{"formula": "barium magnesium germanide BaMg2Ge", "sg": "#129", "xc": "r²SCAN", "average Bader charge of Ba [e]": 1.10, "average Bader charge of Mg [e]": 0.79, "average Bader charge of Ge [e]": -2.69}
{"formula": "cesium calcium lead fluoride Cs3Ca2PbF9", "sg": "#164", "xc": "r²SCAN", "electron mass m* in the basal (ab) plane [m_0]": 1.3, "effective mass of electrons along the crystallographic c axis [m_0]": 0.95}
{"formula": "SrSeO4", "sg": "P21/c", "xc": "r²SCAN", "electron DOS effective mass [m_0]": 0.55, "effective density of states in the conduction band at 300 K [cm⁻³]": 1e+19, "ΔE to next CB [eV]": 1.16, "hole effective mass [m_0]": 9.1, "DOS effective mass m*_DOS (holes) [m_0]": 12, "effective density of states in the valence band at 300 K [cm⁻³]": 1e+21}
{"formula": "Y6GeAs2Te3", "sg": "C2/m", "xc": "r²SCAN+rVV10", "principal component of the electric field gradient at the germanium site [×10²¹ V/m²]": 0.86, "(V_xx − V_yy)/V_zz at the Ge site": 0.49, "Ge quadrupolar coupling constant C_Q (absolute value) [MHz]": 4.05, "frequency of the uppermost Ge NQR line [MHz]": 0.662, "principal component of the electric field gradient at the arsenic site [×10²¹ V/m²]": 0.81, "(V_xx − V_yy)/V_zz at the As site": 0.46}
{"formula": "Ti4TaIr5 intermetallic", "sg": "#123", "xc": "r²SCAN", "abs. cross section per particle volume (small sphere in water, 400–700 nm) [μm²/μm³]": 8.1, "abs. cross section per particle volume (small sphere in water, 700–1350 nm) [μm²/μm³]": 5.5}
{"formula": "HgB12H12", "sg": "C2/c", "xc": "r²SCAN", "electron occupation of the 5d subshell per mercury atom": 9.9, "VBM-referenced center of mass of the occupied Hg 5d partial DOS [eV]": -5.95, "electron occupation of the 2p subshell per boron atom": 2.4, "VBM-referenced center of mass of the occupied B 2p partial DOS [eV]": -2.88, "electron occupation of the 1s subshell per hydrogen atom": 0.9, "VBM-referenced center of mass of the occupied H 1s partial DOS [eV]": -2.94}
{"formula": "C20H22N2O", "sg": "#1", "xc": "HSE", "calculated direct band gap [eV]": 4.31, "calculated band gap including spin-orbit coupling [eV]": 4.31}
{"formula": "Y3Rh3InSn2", "sg": "Amm2", "xc": "r²SCAN", "DOS at E_F [per eV per atom]": 0.74}
{"formula": "Ni8Ga", "sg": "I4/mmm", "xc": "r²SCAN", "abs. cross section per particle volume (small sphere in water, 400–700 nm) [μm²/μm³]": 16, "abs. cross section per particle volume (small sphere in water, 700–1350 nm) [μm²/μm³]": 3.7}
{"formula": "L12 Zr3Al", "xc": "r²SCAN", "principal component of the electric field gradient at the zirconium site [×10²¹ V/m²]": 0.51, "(V_xx − V_yy)/V_zz at the Zr site": 0.00, "Zr quadrupolar coupling constant C_Q (absolute value) [MHz]": 2.15, "frequency of the uppermost Zr NQR line [MHz]": 0.645, "principal component of the electric field gradient at the aluminum site [×10²¹ V/m²]": 0.00}
{"formula": "Ba3Sr5Cu6Co2O24", "sg": "#8", "xc": "r²SCAN", "mean atomic volume [Å³ per atom]": 11.8}
{"formula": "CrAsTe", "sg": "#198", "xc": "r²SCAN", "average Bader volume of Cr [Å^3]": 12.2, "average Bader volume of As [Å^3]": 24.0, "average Bader volume of Te [Å^3]": 29.1}
{"formula": "La2MgNi3As4", "sg": "P-4m2", "xc": "r²SCAN", "principal component of the electric field gradient at the lanthanum site [×10²¹ V/m²]": -1.64, "(V_xx − V_yy)/V_zz at the La site": 0.96, "La quadrupolar coupling constant C_Q (absolute value) [MHz]": 8.17, "frequency of the uppermost La NQR line [MHz]": 1.58, "principal component of the electric field gradient at the magnesium site [×10²¹ V/m²]": -0.01}
{"formula": "PdPt6In intermetallic", "sg": "#123", "xc": "r²SCAN", "DOS at E_F [per eV per atom]": 1.07}
{"formula": "strontium platinum oxide Sr2Pt7O18", "sg": "#2", "xc": "r²SCAN", "plasma frequency ω_p [eV]": 0.28, "RMS Fermi velocity [×10⁵ m/s]": 0.57, "product of electrical resistivity ρ and carrier mean free path λ [×10⁻¹⁶ Ω m²]": 389, "minimum plasma energy ħω_p [eV]": 0.20, "ω_p,max [eV]": 0.37, "figure of merit ρλ along the optimal transport axis [×10⁻¹⁶ Ω m²]": 248}
{"formula": "Rh2IrGe4", "sg": "C2/m", "xc": "r²SCAN", "bulk resistivity times mean free path along the axis where the product is largest [×10⁻¹⁶ Ω m²]": 35.9}